Calculated properties

Crystal & Space group & Functional & Resistivity at 300 K [μΩ cm] \\
\hline
V6CN2 & P312 & DFT (PBEsol) & 28 \\
Y$_4$ZnAl$_3$ intermetallic & P4/mmm & DFT (PBEsol) & 25 \\
Mg$_2$AuAg intermetallic & P4/mmm & DFT (PBEsol) & 5 \\
V$_3$WSi$_2$C$_2$ & P3m1 & DFT (r2SCAN) & 42 \\